First-principles data

compound; space group; method; unscreened plasma frequency [eV]; Fermi-surface rms average of v_F [×10⁵ m/s]; figure of merit ρ_0λ [×10⁻¹⁶ Ω m²]; lowest free-carrier plasma energy [eV]; maximum Drude plasma frequency [eV]; ρλ along the most favorable axis [×10⁻¹⁶ Ω m²]
GeNb4Se8; P63/mmc; r²SCAN; 1.32; 2.08; 63.4; 0.79; 1.52; 49.2
La6CoGa3; P2_1/c, #14; r²SCAN; 1.91; 1.98; 29.2; 1.76; 2.10; 24.7
LaRh3Cu2; P6/mmm, #191; r²SCAN; 3.11; 2.85; 15.9; 3.11; 3.13; 14.8
BaPtGe2Si; I4mm, #107; r²SCAN; 4.80; 7.57; 17.0; 4.32; 5.03; 16.0
Y4CSe; P2/m, #10; r²SCAN; 1.48; 2.09; 50.4; 1.15; 1.69; 39.4
Ag2Au9Ge; P4/mmm, #123; r²SCAN; 5.74; 7.81; 12.8; 5.52; 5.84; 12.5
NbNi12Al3; P4/mmm; r²SCAN; 2.31; 2.17; 24.5; 1.61; 2.59; 19.4
Mg2In5Bi; Pbam, #55; r²SCAN; 6.09; 9.40; 13.5; 5.71; 6.38; 12.5
Ba2Ca; R-3m, #166; r²SCAN; 1.30; 2.47; 77.1; 1.09; 1.39; 65.4
Mn2Fe3; P4/mmm, #123; r²SCAN; 2.61; 2.48; 23.2; 2.40; 2.71; 20.9
Sc2ZrAs3; Pnma, #62; r²SCAN; 3.77; 6.42; 22.9; 3.52; 4.11; 19.4
Ir3Ge4; Pnma; r²SCAN; 3.15; 7.04; 35.6; 1.82; 4.41; 18.2
BaAg5In7; Imm2, #44; r²SCAN; 4.60; 8.07; 19.8; 4.47; 4.67; 18.9
Ba3MgGa4; Pmmn; r²SCAN; 1.52; 2.53; 68.8; 0.86; 1.89; 51.6
La5GaBi2; Pbam, #55; r²SCAN+rVV10; 1.77; 2.17; 38.1; 1.49; 1.96; 32.0
Y6P2Te3S; C2/m, #12; r²SCAN+rVV10; 3.34; 5.44; 25.2; 2.30; 3.80; 20.2
Sc2CuZn3; Pmm2; r²SCAN; 4.59; 5.17; 13.0; 3.54; 6.11; 7.89
Ni2B; I4/mcm, #140; r²SCAN; 5.08; 3.85; 7.77; 4.69; 5.79; 5.82
Ta5Nb4Mo; P4/mmm, #123; r²SCAN; 7.52; 5.61; 5.23; 6.22; 8.09; 4.45
Pt3GaB; R32, #155; r²SCAN; 3.22; 5.19; 26.0; 2.79; 3.96; 19.3
HfTi2Mo; Immm, #71; r²SCAN; 4.11; 3.45; 10.9; 3.15; 4.71; 8.14
Lu2ReB6; Pbam, #55; r²SCAN; 2.42; 3.49; 33.2; 1.44; 3.51; 16.1
ScNi6Sn6; P6/mmm; r²SCAN; 3.00; 3.69; 22.0; 2.71; 3.53; 18.9
KThCu2P2; P-3m1; r²SCAN; 2.53; 3.73; 30.2; 0.71; 3.06; 20.9